First-principles data

With r²SCAN+rVV10, we obtain for CoSi2(111) with Si–Co–Si trilayer termination and 0.9 Cl atoms nm⁻² adsorbed on the initially clean surface (1.10 nm^2 surface supercell) (remark: from a provisional projection) a mean ICOHP of the intact back bonds to Si before the modification (surface Co bonded to 1 Cl of the added atoms) of -2.06 eV and a mean ICOHP of the intact back bonds to Si after the modification (surface Co bonded to 1 Cl of the added atoms) of -1.79 eV.
With r²SCAN+rVV10, we obtain for HCl-covered 4H-SiC(11-20) (14.9 HCl per nm², starting from the bare surface) (1.07 nm^2 surface supercell) (remark: a rebuilt layer, which a real surface needn't reach; from a provisional projection) a mean ICOHP of the intact back bonds to Si before the modification (lifted surface C bonded to 2 H of the added atoms) of -8.99 eV and a mean ICOHP of the intact back bonds to Si after the modification (lifted surface C bonded to 2 H of the added atoms) of -6.88 eV.
Calculations on the β-Si3N4 (10-10) facet taken from the bare state to a loading of 2.3 adsorbed HBr per nm² (1.32 nm^2 surface supercell) with r²SCAN+rVV10 (remark: a rebuilt layer, which a real surface needn't reach; from a provisional projection) yield a mean ICOHP of the intact back bonds to Si before the modification (surface N bonded to 1 H of the added atoms) of -10.63 eV and a mean ICOHP of the intact back bonds to Si after the modification (surface N bonded to 1 H of the added atoms) of -8.63 eV.
Calculations on initially clean Si(111)-(2×2) adatom–rest-atom surface after adsorption of 3.9 Br atoms per nm² (1.53 nm^2 surface supercell) with r²SCAN+rVV10 (remark: from a provisional projection) yield a mean ICOHP of the intact back bonds to Si before the modification (surface Si bonded to 1 Br of the added atoms) of -4.62 eV and a mean ICOHP of the intact back bonds to Si after the modification (surface Si bonded to 1 Br of the added atoms) of -4.46 eV.